Computed values

Within r2SCANh, ZrGe7Si16S48 in C2 is found to have a magnetic moment of 0.00 μB/atom.
YBi3Ru4O14 in R-3m was studied in r2SCAN (remark: the magnetic order is undecided), where its magnetic moment equals 0.01 μB/atom.
Within B3LYP, Ba8Sr7Bi8MgIn8O48 in P1 is found to have a magnetic moment of 0.00 μB/atom.
Within r2SCAN, Na3Mg2SbS6 in C2/m is found to have a magnetic moment of 0.00 μB/atom.
Sr7Nb6O21 in R-3 was studied in r2SCAN, where its magnetic moment equals 0.00 μB/atom.
Within r2SCAN, YMgCu10 in Pmmm is found to have a magnetic moment of 0.00 μB/atom.
SrAg2GeTe4 in I222 was studied in r2SCAN+rVV10, where its magnetic moment equals 0.00 μB/atom.
Dy5Se7 in C2/m was studied in r2SCAN+rVV10 (remark: 4f moments left out), where its magnetic moment equals 0.00 μB/atom.
Within r2SCAN, Mn2Pt5Zn in Pbam is found to have a magnetic moment of 1.11 μB/atom.
Ge2Sb2Se5 in P-3m1 was studied in r2SCAN+D4, where its magnetic moment equals 0.00 μB/atom.
Within r2SCAN, Cs2PbTe2 in Ibam is found to have a magnetic moment of 0.00 μB/atom.
Within r2SCAN, Ce3Ta2N6 in I4/mmm (remark: the magnetic order is undecided) is found to have a magnetic moment of 0.28 μB/atom.
Within r2SCAN, cubic perovskite SrMoO3 is found to have a magnetic moment of 0.00 μB/atom.
Within PBEsol, ZrCuSiAs in P4/nmm is found to have a magnetic moment of 0.00 μB/atom.
Li2ZrTeO6 in R3 was studied in r2SCAN+rVV10, where its magnetic moment equals 0.00 μB/atom.
ordered YTe0.25S0.75 in P6_3/mmc was studied in r2SCAN, where its magnetic moment equals 0.00 μB/atom.